Crystal; Case; Theory; Remark; Migration energy barrier in the [001] direction [eV]; E_f + Em, diffusion ∥ [001], stoichiometric, 300 °C [eV]; Migration barrier across [001] [eV]; E_f + Em, diffusion ⊥ [001], stoichiometric, 300 °C [eV]
the Hf vacancy on Si-terminated FeB-type HfSi(110); top atoms shifted to the lowest form found in the cut's own cell; RPBE; "the same calculation in r2SCAN missed its lab check on pure metals' adatoms; a lower path may exist; uses lower magnetic states in which it wasn't relaxed"; 3.70; 4.10; 3.63; 4.03